Calculations on N substituting for O in rutile GeO2 [P42/mnm] (under -2% of biaxial strain in the (001) plane, 1 in 16) with DFT (PBE) yield a net spin moment of the cell of 1 μB and a largest spin moment on one atom of 0.560 μB. With r2SCAN meta-GGA, we obtain for a neutral Ge vacancy defect in beta-Ge3N4 [P6_3/m, #176] (28-atom cell) a net spin moment of the cell of 4 μB and a largest spin moment on one atom of 0.353 μB. With DFT (PBE), we obtain for a neutral Fe-on-Lu antisite in LuFeGaO4 [R3m] (28-atom cell) a net spin moment of the cell of 21.01 μB and a largest spin moment on one atom of 3.676 μB. Calculations on neutral interstitial Cu in antifluorite K2O (48-atom cell) with DFT (PBEsol) yield a net spin moment of the cell of 1 μB and a largest spin moment on one atom of 0.130 μB. With DFT-LDA, we obtain for a neutral Li vacancy defect in LiNa2F3 [P-3m1, #164] (24-atom cell) a net spin moment of the cell of 1 μB and a largest spin moment on one atom of 0.109 μB. Calculations on a substitutional N impurity at the O site (4-fold site) in V2Mn2O7 [C2/m, #12] (1 in 21) with r2SCAN meta-GGA yield a net spin moment of the cell of 29 μB and a largest spin moment on one atom of 3.775 μB. With vdW-DF2, we obtain for a substitutional As impurity at the O site (site 2 of 2) in Al2CO [Ima2, #46] (1 in 8) (remark: doubtful) a net spin moment of the cell of 0.000 μB and a largest spin moment on one atom of 0.000 μB. With DFT (PBEsol), we obtain for a substitutional Cd impurity at the Na site (site 1 of 2) in PaNa3F8 [I4/mmm, #139] (1 in 6) a net spin moment of the cell of 1 μB and a largest spin moment on one atom of 0.401 μB. With PBE+D3, we obtain for a substitutional Te impurity at the I site (next to 2 Cd) in HgCdI4 [P-4m2, #115] (25% Te) (remark: doubtful) a net spin moment of the cell of 0.331 μB and a largest spin moment on one atom of 0.325 μB. With DFT (PBEsol), we obtain for a substitutional Sb impurity at the Se site in a sheet of In2SeS (under -1.2% of biaxial strain in its plane, 11.1% Sb) (remark: doubtful) a net spin moment of the cell of 0.992 μB and a largest spin moment on one atom of 0.204 μB. With HSEsol, we obtain for a substitutional Ti impurity at the Ga site in GaInAg2Te4 [I-4, #82] (1 in 5) a net spin moment of the cell of 1 μB and a largest spin moment on one atom of 0.919 μB. Calculations on Zn substituting for In (site 3 of 3) in In3GaO6 [R3] (1 in 12) with DFT-LDA yield a net spin moment of the cell of 0.983 μB and a largest spin moment on one atom of 0.111 μB. With PBE0, we obtain for a neutral P vacancy defect (site 2 of 3) in Be4AgLi3P4 [I4mm, #107] (24-atom cell) (remark: doubtful: the moment doesn't fit the electron count, so bands are partly filled on this k-mesh) a net spin moment of the cell of 0.750 μB and a largest spin moment on one atom of 0.060 μB. With mBJ, we obtain for a neutral K-on-In antisite in InKTe2 [I4/mcm, #140] (32-atom cell) a net spin moment of the cell of 2 μB and a largest spin moment on one atom of 0.192 μB. With r2SCAN meta-GGA, we obtain for a substitutional Cu impurity at the Zn site (site 5 of 5) in ZnS [Cm, #8] (1 in 15) (remark: doubtful: the moment doesn't fit the electron count, so bands are partly filled on this k-mesh) a net spin moment of the cell of 0.715 μB and a largest spin moment on one atom of 0.244 μB. With DFT (PBE), we obtain for a neutral Y vacancy (6-fold site) in Y3C2I [P-3m1] (24-atom cell) a net spin moment of the cell of 2.938 μB and a largest spin moment on one atom of 0.306 μB. With DFT (PBE), we obtain for a neutral Si-on-Co antisite in B20 CoSi (32-atom cell) (remark: doubtful) a net spin moment of the cell of 0.250 μB and a largest spin moment on one atom of 0.020 μB. Calculations on a neutral I vacancy defect in Ba2OI2 [Ibam, #72] (30-atom cell) with DFT-LDA (remark: doubtful: the moment doesn't fit the electron count, so bands are partly filled on this k-mesh) yield a net spin moment of the cell of 0.755 μB and a largest spin moment on one atom of 0.009 μB. With PBE+D4, we obtain for a neutral Al vacancy defect (site 2 of 2) in Al2GaInN4 [P222_1, #17] (32-atom cell) a net spin moment of the cell of 3 μB and a largest spin moment on one atom of 0.758 μB. Calculations on a neutral Ge vacancy defect (site 1 of 3) in GeSi3 [P3m1, #156] (48-atom cell) with DFT (PBEsol) (remark: doubtful) yield a net spin moment of the cell of 0.161 μB and a largest spin moment on one atom of 0.027 μB. Calculations on a substitutional C impurity at the N site (site 5 of 8) in Al3Ga2In3N8 [Pm, #6] (12.5% C) with r2SCAN+D4 (remark: doubtful) yield a net spin moment of the cell of 0.123 μB and a largest spin moment on one atom of 0.063 μB. With DFT (PBE), we obtain for a neutral Zr vacancy in Ba2ZrSnO6 [P4/mmm] (40-atom cell) a net spin moment of the cell of 4 μB and a largest spin moment on one atom of 0.378 μB. With DFT-LDA, we obtain for a neutral P-on-Ga antisite in Al2GaP3 [P3m1, #156] (24-atom cell) a net spin moment of the cell of 0.000 μB and a largest spin moment on one atom of 0.000 μB. Calculations on a substitutional Co impurity at the Cu site in Cu2SrO2 [I4_1/amd, #141] (12.5% Co) with DFT (PBEsol) yield a net spin moment of the cell of 2 μB and a largest spin moment on one atom of 1.742 μB.